{"formula": "4H-SiC:In (P63mc, [In] = 1.3×10²¹ cm⁻³, 2.78% of C sites)", "case": "periodic array of neutral dopants, site beside 4 Si (hexagonal), at the undoped r2SCAN lattice, site symmetry 3m, no spin-orbit coupling", "xc": "r2SCAN", "remark": "not checked against measurements; another form is close in energy, and other methods may prefer it", "calculated mean energy of the minority-spin In p level in the gap (above the valence band edge) [eV]": 1.60, "calculated bottom of the minority-spin In p level in the gap (above the valence band edge) [eV]": 1.12, "calculated top of the minority-spin In p level in the gap (above the valence band edge) [eV]": 2.31, "filling of the minority-spin In p level in the gap [%]": 73, "share on In of the minority-spin In p level in the gap [%]": 32}